Calculated properties

r2SCAN predicts that TiPt7 (P-6m2) has a formation energy from the elements of -0.41 eV per atom.
HSE06 predicts that Al$_{3}$CuMo$_{2}$ (P4/mmm) ((001)-plane biaxial strain: -2%) has a density of states within about 0.2 eV of the Fermi energy of 0.367 states/eV per atom and an average in-plane normal stress (+ tensile, − compressive) of -6.158 GPa.
PET-OMAD-S (machine-learned potential) gives chalcopyrite cadmium silicon arsenide (+1% [001] uniaxial strain) a cell volume per atom of 23.8 Å³ per atom.
PET-OMat-S (machine-learned potential) gives Al$_{6}$As$_{7}$In$_{2}$P (P3m1) (remark: without LO-TO splitting) a highest-frequency Γ mode without LO–TO splitting of 418 1/cm.
r2SCAN gives AgCs$_{4}$Li$_{3}$Te$_{8}$Ti$_{2}$ (C2) ((001)-plane biaxial strain: +2%, cell clamped out of plane) a computed lowest direct band-gap energy E$_{dir}$ of 1.717 eV.
PBEsol gives WInO4 (P-3m1) (-3% biaxial strain in the (10-10) plane) a cell volume per atom of 17.5 Å³ per atom.
PET-MAD-S 1.6 (machine-learned potential) predicts that Cs$_{2}$NiO$_{6}$Te (P$\bar{3}$m1) has a cell volume per atom of 18.2 Å³ per atom.
r2SCAN predicts that CrTi$_{5}$ (Cmmm) has a density of states within about 0.2 eV of the Fermi energy of 1.118 states/eV per atom.
PBEsol+DMFT predicts that V4IrNi3 (R-3m) has a largest long-lived d-shell local moment in the paramagnetic state of 0.764 μ_B, a max. d-shell μ$_{inst}$ of 2.068 μ_B and a quasiparticle mass enhancement 1/Z of 1.603.
r2SCAN predicts that MoPd$_{7}$ (I4/mmm) ((100)-plane biaxial strain: -1.5%) has a cell volume per atom of 14.7 Å³ per atom.
r2SCAN predicts that BiHfMg$_{2}$O$_{6}$ (R3) ((0001)-plane biaxial strain: -2.4%) has an ε$_{⊥}$ (normal to the (0001) plane) of 2.040 %.
r2SCAN predicts that MgAs4O8 (P-1) has a formation energy from the elements of -1.39 eV per atom.